Simulation summary

Crystal & Space group & System & Theory & Result \\
\hline
SrO$_3$ & Aea2 & T = 300 K & r²SCAN & 90% quantile of the κ$_L$-weighted phonon frequency distribution 147 cm⁻¹ \\
Ba$_3$Ta$_6$Si$_4$O$_{26}$ & P$\bar{6}$2m & T = 300 K & r²SCAN & 50% quantile of the κ$_L$-weighted phonon frequency distribution 61 cm⁻¹; 90% quantile of the κ$_L$-weighted phonon frequency distribution 296 cm⁻¹ \\
Be$_2$(BO$_3$)F & R$\bar{3}$c & T = 300 K & r²SCAN & 50% quantile of the κ$_L$-weighted phonon frequency distribution 192 cm⁻¹; 90% quantile of the κ$_L$-weighted phonon frequency distribution 549 cm⁻¹ \\
Ce2(CN2)N2 & P-3m1 & at 300 K & r²SCAN & 50% quantile of the κ$_L$-weighted phonon frequency distribution 73 cm⁻¹ \\
quadruple perovskite SrCu$_3$Sn$_4$O$_{12}$ & - & T = 300 K & r²SCAN & 50% quantile of the κ$_L$-weighted phonon frequency distribution 68 cm⁻¹; 90% quantile of the κ$_L$-weighted phonon frequency distribution 182 cm⁻¹ \\
Sr$_3$P$_2$ & Ia$\bar{3}$ & T = 300 K & r²SCAN+rVV10 & 50% quantile of the κ$_L$-weighted phonon frequency distribution 28 cm⁻¹ \\
Nd2Cu(SO4)2(TeO3)2 & P-1 & at 300 K & r²SCAN & 90% quantile of the κ$_L$-weighted phonon frequency distribution 182 cm⁻¹ \\
SrGaH5 & Pnma & at 300 K & r²SCAN & 90% quantile of the κ$_L$-weighted phonon frequency distribution 300 cm⁻¹ \\
NaCoPO$_4$ & P2$_1$/c & T = 300 K & r²SCAN+U & 90% quantile of the κ$_L$-weighted phonon frequency distribution 123 cm⁻¹ \\
CaB$_2$S$_4$ & Pbcn & T = 300 K & r²SCAN & 50% quantile of the κ$_L$-weighted phonon frequency distribution 142 cm⁻¹ \\
AlB$_2$BiO$_6$ & C2 & calculated at 300 K & r²SCAN & 90% quantile of the κ$_L$-weighted phonon frequency distribution 237 cm⁻¹ \\
Gd$_3$Sc$_5$O$_{12}$ & Ia$\bar{3}$d & T = 300 K & r²SCAN & 50% quantile of the κ$_L$-weighted phonon frequency distribution 45 cm⁻¹; 90% quantile of the κ$_L$-weighted phonon frequency distribution 166 cm⁻¹ \\
CuRhF$_6$ & R$\bar{3}$ & T = 300 K & r²SCAN & 50% quantile of the κ$_L$-weighted phonon frequency distribution 76 cm⁻¹; 90% quantile of the κ$_L$-weighted phonon frequency distribution 164 cm⁻¹ \\
La$_2$P$_4$O$_{13}$ & C2/c & T = 300 K & r²SCAN & 50% quantile of the κ$_L$-weighted phonon frequency distribution 50 cm⁻¹ \\
MnMoTeO$_6$ & P2$_1$2$_1$2 & T = 300 K & r²SCAN+U+rVV10 & 50% quantile of the κ$_L$-weighted phonon frequency distribution 52 cm⁻¹; 90% quantile of the κ$_L$-weighted phonon frequency distribution 207 cm⁻¹ \\
AgCuF$_6$Mg & P$\bar{3}$1c & calculated at 300 K & r²SCAN & 50% quantile of the κ$_L$-weighted phonon frequency distribution 57 cm⁻¹; 90% quantile of the κ$_L$-weighted phonon frequency distribution 205 cm⁻¹ \\
ziesite (Cu$_2$V$_2$O$_7$) & - & T = 300 K & r²SCAN & 90% quantile of the κ$_L$-weighted phonon frequency distribution 279 cm⁻¹ \\
scheelite-type NaReO$_4$ & - & T = 300 K & r²SCAN & 90% quantile of the κ$_L$-weighted phonon frequency distribution 897 cm⁻¹ \\
KAlP$_4$O$_{12}$ & C2/m & T = 300 K & r²SCAN & 50% quantile of the κ$_L$-weighted phonon frequency distribution 80 cm⁻¹ \\
Li$_2$CN$_2$ & I4/mmm & T = 300 K & r²SCAN & 50% quantile of the κ$_L$-weighted phonon frequency distribution 102 cm⁻¹; 90% quantile of the κ$_L$-weighted phonon frequency distribution 253 cm⁻¹ \\
B$_6$Na$_2$O$_{11}$Zn & C2/c & calculated at 300 K & r²SCAN & 50% quantile of the κ$_L$-weighted phonon frequency distribution 91 cm⁻¹; 90% quantile of the κ$_L$-weighted phonon frequency distribution 634 cm⁻¹ \\
BiTa7O19 & P-6c2 & at 300 K & r²SCAN & 50% quantile of the κ$_L$-weighted phonon frequency distribution 64 cm⁻¹ \\
Gd$_2$Zn(SO$_4$)$_2$(TeO$_3$)$_2$ & P$\bar{1}$ & T = 300 K & r²SCAN & 90% quantile of the κ$_L$-weighted phonon frequency distribution 158 cm⁻¹ \\
GaAl(PO$_4$)$_2$ & C2 & T = 300 K & r²SCAN & 50% quantile of the κ$_L$-weighted phonon frequency distribution 62 cm⁻¹; 90% quantile of the κ$_L$-weighted phonon frequency distribution 156 cm⁻¹ \\